Task: estimate the HSE06 on r²SCAN geometries result for an O atom (neighbours In at 2.07 Å (which has 5 O), Zn at 2.12 Å (4 O), In at 2.21 Å (6 O), In at 2.55 Å (5 O); 2.93 Å from the defect) at an O vacancy (charge +2; the missing O was bonded to 3 In; nearest metals In at 1.9 Å, In at 2.1 Å, In at 2.6 Å, Zn at 2.9 Å and Zn at 3.3 Å) in amorphous In-Zn mixed oxide with a molar In-to-Zn ratio of 1:1 (remark: such values missed their lab check; a learned potential made the glass).
Answer: ¹⁷O quadrupole coupling C_Q (eQV_zz/h) -2.80 MHz and ηQ 0.71

Q: What does r2SCAN meta-GGA give for a nearest-neighbor Sn_Ga–V_N pair in GaN (gallium(III) nitride) (spin magnetic moments of 1 and 0 μB in charge states +1 and 0, respectively) (remark: such values missed their lab check)?
A: The relaxation energy in charge state +1, from the equilibrium geometry of charge state 0 is 0.70 eV, the Huang–Rhys factor S for relaxation in charge state +1 from the geometry of charge state 0 is 34, the effective mode energy in charge state +1, one-dimensional +1/0 configuration coordinate is 17 meV, the relaxation energy in charge state 0, from the equilibrium geometry of charge state +1 is 0.63 eV, the Huang–Rhys factor S for relaxation in charge state 0 from the geometry of charge state +1 is 24 and the effective mode energy in charge state 0, one-dimensional +1/0 configuration coordinate is 21 meV.

Q: What does RPBE+D4 give for S substituting for Si at the coincidence interface of B20 CoSi(001) with two sheets of graphene (0.77 nm² per solute atom, 4:15 coincidence of surface unit cells, 15° in-plane rotation, strain in graphene of 0.8% and -3%) (remark: the same calculation in r2SCAN missed its lab check; an idealized interface, with no sites tried inside the graphene; the interface was relaxed in a higher electronic state; the host has moments that may be an artifact)?
A: The change in Griffith work of interfacial separation per solute atom (Rice-Wang, negative if embrittling), solute on the CoSi fracture surface is -0.06 eV.

Task: estimate the HSE06 hybrid DFT result for regular Al-O bond near the a-Al2O3/a-SiO2 interface (0.6 Å into the amorphous Al2O3 from interface 1, total charge 0, reaction: Al-O + H2O → Al-OH + H-O) (remark: one path at one site in one model; the bonds that change differ from those named; an end point may not be fully relaxed; more than one step, with one saddle converged; not checked against measurements).
Answer: activation energy of the forward reaction 1.19 eV

Task: estimate the ωB97M-V//ωB97X-D3(BJ) result for the gas-phase reaction Al(allyl) → Al + allyl (remark: not checked against measurements).
Answer: bond cleavage energy at 0 K 2.75 eV

Q: What does harmonic transition-state theory on optB88-vdW//rev-vdW-DF2 give for the reaction Ru(dmbd)(CO)3* + O* → Ru(CO)3* + CH3C(CH2)C(CH2)(CH3)O* on Ru(0001) (dmbd: 2,3-dimethylbutadiene) (remark: the same calculation in rev-vdW-DF2 missed its lab check on barriers; a ligand is bound by another atom than usual; only an estimate, as no saddle converged)?
A: The log10 of the forward rate constant in s⁻¹ at 200 °C, per site at unit coverages is -10.7, the log10 of the forward rate constant in s⁻¹ at 300 °C, per site at unit coverages is -6.3 and the log10 of the forward rate constant in s⁻¹ at 400 °C, per site at unit coverages is -3.2.

Q: What does r²SCAN+rVV10 give for an O atom (bonded to C, and to Hf of the surface) of intact adsorbed tBuCOOH on hydroxylated monoclinic HfO2(-111), with 2.3 terminal OH and 2.3 bridging OH per nm² (coverage 0.76 per nm²) (remark: at best metastable, as a reacted form is lower)?
A: The O-C bond distance is 1.25 Å, the O(adsorbate)-Hf(surface) bond distance is 2.21 Å and the z coordinate relative to the highest non-hydrogen atom of the slab without adsorbate is 0.4 Å.

Q: What does B2GP-PLYP-D3(BJ)//ωB97X-D3(BJ) give for the gas-phase dissociative electron attachment e⁻ + GeCl3(NEtMe) → GeCl3⁻ + NEtMe (remark: not checked against measurements)?
A: The thermodynamic energy threshold E_thr at 0 K is -0.66 eV.